Computed values

crystal	symmetry	theory	remark	energy of mixing from Ca3Al3Si2NbO14 and Ca3Ga3Si2NbO14 in the P321 structure [meV/atom]
Al2Ca3GaNbO14Si2	C2, No. 5	HSE06	doubtful: it includes the strain energy of another functional's geometry	0.494